hexagonal GaN, Be_Ga-V_Ga associate, charge -1, spin 3/2, about C1 symmetry, nucleus: Ga with 4 N at 1.93 to 1.96 Å, 1.93 Å from the atom with the most spin; DD-PBE0 on HSE06 geometries (remark: the isotropic part lacks core polarization); Fermi contact term for ⁶⁹Ga -38.2 MHz; dipolar hyperfine coupling T(⁶⁹Ga) (A∥ = A_iso + 2T) 0.59 MHz
monoclinic Ga2O3, Fe_Ga-Li_Ga associate, charge +1, spin 3, on the Ga site with 4 O at a mean 1.84 Å and the Ga site with 6 O at a mean 2.00 Å, about C1 symmetry, nucleus: Ga with 4 O at 1.82 to 1.90 Å, 5.42 Å from the atom with the most spin; HSE06 (remark: the isotropic part lacks core polarization); Fermi contact term for ⁶⁹Ga -13.4 MHz; dipolar hyperfine coupling T(⁶⁹Ga) (A∥ = A_iso + 2T) 0.20 MHz